Computed values

| compound | case | functional | remark | Al–H distance in the transition state, breaking bond [Å] | absolute value of the transition-state imaginary frequency, frozen slab [cm-1] | net Bader charge of the adsorbate at the transition state [e] | change in forward activation energy on including zero-point energy [eV] |
|---|---|---|---|---|---|---|---|
| reaction AlH3(N(CH3)3)* → AlH2(N(CH3)3)* + H* on Al-terminated Al3Ti(110) precovered with 3.6 CH3CH(CH3)O per nm² | in-plane cell area 1.4 nm² | rev-vdW-DF2 | the layer rearranges into a higher form than its reference, and a lower one may exist | 2.25 | 307 | -1.16 | -0.07 |
| reaction AlH<sub>3</sub>I* → AlH<sub>2</sub>I* + H* on Al-terminated D023-ZrAl<sub>3</sub>(110) | - | rev-vdW-DF2 | - | 2.57 | 127 | -1.86 | -0.03 |
| loss of one H atom from adsorbed AlH<sub>2</sub>Cl to the surface, forming AlHCl* and H*, on Al-terminated Ni<sub>2</sub>Al<sub>3</sub>(10-11) | - | rev-vdW-DF2 | - | 2.91 | 381 | -1.43 | -0.04 |